Computed values

CHCCHCHCO on Ir(100) was studied in rev-vdW-DF2, where its net Bader charge on the adsorbate equals -0.56 e, its work function change on adsorption (one adsorbate per 1.19 nm²) equals -0.31 eV and its highest harmonic wavenumber of the adsorbate equals 3022 cm-1.
An O atom (neighbours In at 2.10 Å (which has 5 O), In at 2.14 Å (5 O), In at 2.18 Å (5 O); 2.86 Å from the defect) at an O vacancy (charge +2; the missing O was bonded to 4 In; nearest metals In at 2.2 Å, In at 2.4 Å, In at 2.7 Å, In at 2.7 Å and In at 3.3 Å) in amorphous In-Ga oxide (In:Ga = 3:1) (1 eV broadening, energy scale calibrated to ZnO's measured peak) was studied in LAK with a full core hole on r2SCAN geometries (remark: such values missed their lab check; a learned potential made the glass; includes a lasting rearrangement of the glass), where its onset of the O K-edge absorption (where the cross-section reaches 0.25 Mb) equals 530.68 eV, its centroid of the O K-edge absorption (over 528 to 548 eV) equals 537.91 eV, its peak energy of the O K-edge absorption (1st of 3 peaks) equals 532.2 eV, its peak energy of the O K-edge absorption (2nd of 3 peaks) equals 537.3 eV and its peak energy of the O K-edge absorption (3rd of 3 peaks) equals 539.7 eV.
An O atom (bonded to 2 In and 1 Ga; 3.43 Å from the defect) at an O vacancy (charge +2; the missing O was bonded to 1 In and 2 Ga; nearest metals In at 1.9 Å, Ga at 2.2 Å, Ga at 2.7 Å, Ga at 3.4 Å and Ga at 3.5 Å) in amorphous In-Ga-Zn oxide (In:Ga:Zn = 3:2:1) was studied in LAK on r2SCAN geometries (remark: such values missed their lab check; a learned potential made the glass; includes a lasting rearrangement of the glass), where its quadrupole coupling C_Q of ¹⁷O equals 5.12 MHz.
A Br interstitial (Br_i) in Cu (copper) (Fm-3m) (other low-lying configuration, Br substitutes for a kicked-out Cu, 9 Cu nearest neighbours, distorted Cu sublattice, 0.53 Å off the nearest ideal Cu site) was studied in DFT-r2SCAN, where its Bader charge of Br equals -0.45 e and its Bader volume of Br equals 16.6 Å³.
Within HSE06 ΔSCF on r2SCAN+rVV10 geometries, a surface O atom (bonded to 3 Hf, and to C of the adsorbate; 3.0 Å below the adsorbate-free surface's top heavy atom) beside intact adsorbed hexafluoroacetylacetone (enol) on amorphous HfO2 with 6.7 F per nm² (coverage 0.84 per nm²) (remark: its lab check passed, but had no case like this; one small patch, and a learned potential made the glass; the surface is metastable, as it has a lower form; a bond of the surface opens) is found to have a core-level O 1s binding energy (from the vacuum level of the adsorbate-free surface, calibrated to one measured line) of 537.44 eV and a core-level O 1s binding-energy shift (relative to the substrate's own line) of 1.81 eV.
Within DFT-r2SCAN, a Ga atom (bonded to 4 O; 3.25 Å from the defect) (the 2nd highest in shift of 3 such) at interstitial H (charge -1; as a hydroxyl; nearest metals Ga at 2.4 Å, Zn at 2.4 Å, In at 2.7 Å, Ga at 3.0 Å and Ga at 3.0 Å) in amorphous multicomponent oxide with In, Ga and Zn cations in a mole ratio of 1:3:2 (remark: not checked against measurements; a learned potential made the glass; metals trap two of the electrons, and in HSE06 such forms are almost never as stable as charge +1; without the cell's charged background, about 0.2 eV higher per unit of positive charge; with the core hole its sign may differ) is found to have an initial-state Ga 1s binding-energy shift (relative to its element's mean in the defect-free film) of -0.05 eV and an initial-state Ga 1s binding-energy shift (relative to the same atom without the defect) of -0.02 eV.
O-site S (S_O) in magnesium aluminium oxide spinel was studied in DFT-r2SCAN, where its unpaired electrons (charge +4) equals 0.0, its unpaired electrons (charge +2) equals 0.0, its unpaired electrons (charge +1) equals 1, its unpaired electrons (charge 0) equals 0.0 and its local moment on the S atom (charge +1, in its PAW sphere) equals 0.42 μB.
Fe migration by the vacancy mechanism in ZrC (Fm-3m) (on C's site, paired with a vacancy of C) was studied in DFT-r2SCAN (remark: not checked against measurements; activation energies built on it missed their lab check), where its migration barrier (in all three dimensions) equals 2.37 eV and its top of the highest hop in which the guest moves (above the lowest guest-vacancy pair) equals 0.28 eV.